First-principles data

Task: estimate the r²SCAN+rVV10 result for an α-PbO2-type TiO2 supercell (16 formula units) containing 1 Pb_Ti and 2 F_O substitutional defects (space group P1, fully optimized lattice, most stable atomic arrangement found) (remark: not checked against measurements; the α-PbO2-type cell is partly reconstructed; the α-PbO2-type cell's phonons weren't tested).
Answer: average Ti bond length 1.936 Å, effective number of nearest neighbors around Ti 5.3, average Pb bond length 2.357 Å and effective number of nearest neighbors around Pb 6.2

Task: estimate the r²SCAN+rVV10 result for the anatase polymorph of TiO2 with 3 V and 1 Li incorporated substitutionally at Ti sites for every 16 formula units (space group P1, fully optimized lattice, most stable atomic arrangement found) (remark: not checked against measurements).
Answer: average Ti bond length 1.941 Å, effective number of nearest neighbors around Ti 5.8, average V bond length 1.785 Å, effective number of nearest neighbors around V 4.4, average Li bond length 2.037 Å and effective number of nearest neighbors around Li 5.3

Task: estimate the r²SCAN+rVV10 result for (La, Na) co-doped Ruddlesden-Popper Sr4Ti3O10 (1 La and 1 Na on Sr sites per 2 formula units) (space group P1, fully optimized lattice, most stable atomic arrangement found) (remark: not checked against measurements; the Ruddlesden-Popper cell can't hold tilts that may lower it).
Answer: average Ti bond length 1.945 Å, minimum Ti bond distance d_min 1.837 Å, effective number of nearest neighbors around Ti 5.9, largest titanium shift from the ideal position 0.16 Å and largest oxygen shift from the ideal position 0.32 Å